Crystal, Space group, Theory, Remark, me* [m_e]
VSe, Cmcm, GGA-PBEsol, doubtful: the gap is so narrow that the bands may be inverted, 0.28
tetragonal zircon BiVO4, I41/amd, GGA-PBEsol, -, 1.23
AgScSeTe, R3m, WC, doubtful: the gap is so narrow that the bands may be inverted, 1.28
Ag3P11, Cm, GGA-PBEsol, -, 0.46